DFT results

formula	symmetry	system	theory	remark	ΔE_sub [eV]
Pd3S4	Fd-3m	Se substituting for S, 1 in 32	optB88-vdW	doubtful: it includes the strain energy of another functional's geometry	0.26
Mg2Sc2Ir4B	I4/mmm, no. 139	tin on the magnesium site (SnMg), 1-in-8 replacement	PET-OMAD-S (machine-learned potential)	-	0.48
La3CoBi	R-3m, no. 166	ruthenium on the cobalt site (RuCo), 1-in-7 replacement	PET-OMat-S (machine-learned potential)	-	-0.10
Ba2LaNbO6	C2/m, no. 12	iridium on the niobium site (IrNb), 1-in-4 replacement	PET-OMat-S (machine-learned potential)	-	6.93
Ti3Ru	Cmcm, no. 63	nickel on the ruthenium site (NiRu), 1-in-8 replacement	PET-OMat-S (machine-learned potential)	-	0.88
In2NP	P3m1	Te substituting for P (site 1 of 2), 1 in 8	BEEF-vdW	-	0.39
MnRhSb	F-43m, no. 216	silicon on the antimony site (SiSb), 1-in-8 replacement	rVV10	doubtful: it includes the strain energy of another functional's geometry	0.18
Cu2ZnSnS4	I-4, no. 82	carbon on the sulfur site (CS), 1-in-16 replacement	r2SCAN+rVV10	doubtful: it includes the strain energy of another functional's geometry	4.34
K8Na3Tl13	R-3m, no. 166	barium on the potassium site (BaK) (12-fold site), 1-in-8 replacement	HSE06 hybrid DFT	doubtful: it includes the strain energy of another functional's geometry	-0.63
In3Al3P2As4	P3m1	Si substituting for P (next to 4 Al), 1 in 6	DFT (PBEsol)	doubtful	1.94
ZrPdAs	P31m, no. 157	hafnium on the zirconium site (HfZr), 1-in-9 replacement	r2SCAN+SOC	doubtful: it includes the strain energy of another functional's geometry	0.45
TiNi5Si	P4/mmm, no. 123	silver on the nickel site (AgNi) (12-fold site), 1-in-20 replacement	DFT (PBEsol)	-	1.68
Li3TaSSe3	R3m	Cl substituting for Se, 1 in 12	r2SCAN meta-GGA	-	0.46
V2Ir3Al	P4/mmm, no. 123	zinc on the aluminum site (Zn_Al), 1-in-4 replacement	MACE-MPA-0 (machine-learned potential)	-	1.15
LiNbO3-type ZnSnO3	-	palladium on the tin site (PdSn), 1-in-8 replacement	MACE-MPA-0 (machine-learned potential)	-	4.39
PdNiF6	R-3, no. 148	copper on the nickel site (CuNi), 1-in-4 replacement	r2SCAN meta-GGA	-	1.54
HfIrCuAl	F-43m, no. 216	vanadium on the hafnium site, 1-in-8 replacement	BLYP	doubtful: it includes the strain energy of another functional's geometry	0.93
Ti3TaAl2N2	P3m1, no. 156	sulfur on the nitrogen site (SN) (next to 3 Ta and 3 Ti), 1-in-8 replacement	r2SCAN+D3(BJ)	-	3.09
Hf2Si	I4/mcm, no. 140	gallium on the hafnium site (GaHf), 1-in-16 replacement	OFR2	doubtful: it includes the strain energy of another functional's geometry	1.79
Tl2AlF5	Cmcm, no. 63	indium on the thallium site (InTl), 1-in-8 replacement	r2SCAN meta-GGA	-	0.44
In3Se4	R-3m, no. 166	strontium on the indium site (SrIn) (3-fold site), 1-in-12 replacement	rVV10	doubtful	-2.35
orthorhombic CdP2	-	titanium on the cadmium site (TiCd), 1-in-8 replacement	DFT (PBEsol)	-	0.42
Ti3IrO	I4/mcm, no. 140	iron on the iridium site (FeIr), 1-in-8 replacement	BLYP	doubtful: it includes the strain energy of another functional's geometry	1.77
Ca2BeN2	I4/mmm	C substituting for N, 1 in 10	r2SCAN meta-GGA	-	3.99
Mg2Cd4Se5Te	P3m1, no. 156	zinc on the magnesium site (ZnMg) (next to 3 Se and 1 Te), 1-in-8 replacement	r2SCAN meta-GGA	-	1.41
Zr4CoAg	P4/mcc, no. 124	hafnium on the zirconium site (HfZr), 1-in-16 replacement	r2SCAN meta-GGA	-	0.01
Al7P2As5	Imm2, no. 44	antimony on the arsenic site (SbAs) (site 3 of 3), 1-in-10 replacement	PBEsol+SOC	-	0.87
LaScBi2O6	R3, no. 146	nitrogen on the oxygen site (NO) (site 2 of 2), 1-in-24 replacement	r2SCAN meta-GGA	doubtful: the cell isn't fully relaxed	4.53
Mg2RhAl3	R-3m	Au substituting for Rh, 1 in 4	r2SCAN+rVV10	doubtful	1.40
SrCaZnPAs	Cmc21, no. 36	cadmium on the zinc site (CdZn), 1-in-6 replacement	PET-MAD-S 1.6 (machine-learned potential)	-	0.30
HfZrMoRh	P4mm, no. 99	palladium on the rhodium site (PdRh), 1-in-8 replacement	DFT (PBEsol)	-	0.18
In5Ga2P3Sb4	Cm, no. 8	silicon on the indium site (SiIn) (site 3 of 5), 1-in-15 replacement	r2SCAN+SOC	doubtful: it includes the strain energy of another functional's geometry	1.03